First-principles data

r2SCAN+U+rVV10 predicts that Fr2NaMoCl6 (Fm-3m) has a shortest Mo–Cl bond length of 2.48 Å, a shortest Na–Cl bond length of 2.75 Å and a shortest Fr–Cl bond length of 3.70 Å.
r2SCAN gives Fe4CoRh (C2/m) an on-site magnetic moment m_Co of 1.98 μ_B and an on-site magnetic moment m_Rh of 0.97 μ_B.
r2SCAN predicts that YWN3 (C2/c) has a single-crystal elastic constant C44 of 42.3 GPa, a single-crystal elastic constant C55 of 50.4 GPa, a single-crystal elastic constant C66 of 58.0 GPa, a single-crystal elastic constant C15 of 28.0 GPa, a single-crystal elastic constant C25 of 24.5 GPa and a single-crystal elastic constant C35 of 31.5 GPa.
r2SCAN predicts that Ni5ZnAl2 (Cmmm) has a single-crystal elastic constant C11 of 243 GPa, a single-crystal elastic constant C12 of 161 GPa, a single-crystal elastic constant C13 of 160 GPa, a single-crystal elastic constant C22 of 275 GPa, a single-crystal elastic constant C23 of 125 GPa and a single-crystal elastic constant C33 of 281 GPa.